Computed values

optB88-vdW run on Mo3TaSe7Cl (P1), middle pair finished: DOS near EF (about ±0.4 eV) = 0.501 states/eV per atom
optB88-vdW run on TaMoS2Se2 (Pmc21), sheet, 2 layers finished: calculated band gap = 0.00 eV
r²SCAN run on Cu2SrB2O6 (I4/mcm), iron substitutional on copper (FeCu), 1 in 8 (remark: not the ground state; doubtful: the moment doesn't fit the electron count, so bands are partly filled on this k-mesh) finished: total magnetic moment per cell = 10.9 Bohr magnetons, highest spin magnetic moment among all atomic sites = 3.424 Bohr magnetons
GGA-PBEsol run on ZnSnSi2O7 (C2/c), Al substituting for Zn, 1 in 4 finished: total magnetic moment per cell = 0.934 Bohr magnetons, highest spin magnetic moment among all atomic sites = 0.195 Bohr magnetons